Computed values

1. CaSn$_2$O$_3$ (Pnma), 2D slab, number of layers: 1: TPSS ionization potential 4.90 eV
2. Cu2O3 (Cmmm): DFT-r2SCAN density of states N(E) averaged over approximately E$_F$ ± 0.4 eV 0.345 states/eV per atom, DOS spin polarization near E$_F$ -17.35 %, maximum local spin moment 0.707 Bohr magnetons
3. AuCu (Pm-3m), (110) surface, 8.6 Å film: DFT-r2SCAN avg. NN distance r$_{NN}$ 2.638 Å, slab thickness between the outermost nuclei 6.644 Å, minimum atomic pair distance r$_{min}$ 2.624 Å
4. Ca$_2$RhF$_8$ (C2/m), (0 0 1) slab, film thickness 4.2 Å: DFT-HSE06 maximum local spin moment 0.670 Bohr magnetons
5. LaBiO$_2$Se (P2$_1$/m), (0 1 0) slab, film thickness 8.1 Å: TASK ionization potential 4.26 eV
6. InBi$_3$Te$_4$ (I4/mmm), neutral missing In atom (V$_{In}$), calculated in a cell of 40 atoms: BEEF-vdW (remark: doubtful) density of states N(E) averaged over approximately E$_F$ ± 0.4 eV 0.503 states/eV per atom
7. hafnium germanate (C2/c), substitutional Na impurity at the Ge site (Na$_{Ge}$), 1 out of 4: MVS total spin moment m$_s$ of the cell 2.991 Bohr magnetons, maximum local spin moment 0.524 Bohr magnetons
8. MgHg$_2$ZnTe$_4$ (R3m): r2SCAN+D4 electron band mass 0.04 m0
9. Y2RuIn3 (P63/mmc), (10-10) surface, 5.0 Å film: DFT (LDA) (remark: doubtful: it includes the strain energy of another functional's geometry) E$_{surf}$ 1.24 J/m2
10. Hg$_3$ZnSe$_2$Te$_2$ (Pm), neutral missing Hg atom (V$_{Hg}$) (site 1 of 3), 32-atom cell, chemical potentials of the pure elements: SevenNet-l3i5 (machine-learned potential) E$_{form}$ 0.52 eV
11. CdSnCl$_6$ (R$\bar{3}$), neutral Sn self-interstitial (Sn$_{i}$), 32-atom cell, chemical potentials of the pure elements: DFT-r2SCAN E$_{form}$ 0.50 eV
12. Ga$_4$AlP$_4$Sb (Cm), (0 1 0) slab, film thickness 3.9 Å: DFT-r2SCAN E$_{vac}$ − E$_{CBM}$ 3.61 eV
13. KLaTi$_2$O$_6$ (Imm2), substitutional F impurity at the O site (F$_{O}$) (site 2 of 3), 1 out of 24: DFT-HSE06 calculated maximum gap around the Fermi energy 3.489 eV, calculated electronic gap between occupied and empty levels 0.000 eV
14. Cs2CuAuI6 (I4/mmm), neutral I vacancy (6-fold site), 30-atom cell, from the pure elements: AM05 (remark: doubtful: it includes the strain energy of another functional's geometry) E$_{form}$ 0.81 eV
15. YAlSn$_2$ (P4/mmm), neutral Y on the Sn site (Y$_{Sn}$), calculated in a cell of 32 atoms: DFT-HSE06 density of states N(E) averaged over approximately E$_F$ ± 0.4 eV 0.429 states/eV per atom
16. Fe$_5$Co$_3$ (P4/mmm): DFT-PBEsol lattice parameter a 5.611 Å, lattice parameter c 2.800 Å
17. Sc$_2$Cu$_2$Zn (P4/mbm): MACE-MPA-0 (machine-learned potential) (remark: without LO-TO splitting) ω$_{max}$(Γ) 229 cm^-1
18. SrCa$_5$O$_6$ (C2/m), substitutional Bi impurity at the Ca site (Bi$_{Ca}$) (site 1 of 3), 1 out of 15: MS1 total spin moment m$_s$ of the cell 1 Bohr magnetons, maximum local spin moment 0.297 Bohr magnetons
19. TiNi$_2$ (P6$_3$/mmc), (10$\bar{1}$0) slab, film thickness 8.1 Å: r2SCAN+rVV10 density of states N(E) averaged over approximately E$_F$ ± 0.2 eV 1.288 states/eV per atom
20. Cd$_2$ZnSe$_3$ (Imm2), (0 1 0) slab, film thickness 18.9 Å: DFT-r2SCAN E$_{surf}$ 0.38 J/m2
21. CdAt$_2$ (C2/m): v2-sregTM electron band mass 0.14 m0
22. InAlAsSb (Cm), neutral missing Sb atom (V$_{Sb}$) (site 4 of 4), 32-atom cell, chemical potentials of the pure elements: DFT-HSE06 (remark: doubtful: it includes the strain energy of another functional's geometry) E$_{form}$ 2.60 eV
23. FeCoNi, (001) slab, thickness t ≈ 11 Å (ordered-cell indices), Al substitution at the outermost Fe sites: DFT-r2SCAN (remark: doubtful) density of states N(E) averaged over approximately E$_F$ ± 0.2 eV 0.844 states/eV per atom
24. silver aluminum telluride (I$\bar{4}$2d), substitutional Hf impurity at the Al site (Hf$_{Al}$), 1 out of 10: DFT-r2SCAN total spin moment m$_s$ of the cell 1 Bohr magnetons, maximum local spin moment 0.553 Bohr magnetons